| crystal | space group | functional | relative energy vs. the Cc polymorph [meV atom⁻¹] |
|---|---|---|---|
| alpha-cristobalite silica | P41212 | PBEsol | -0.03 |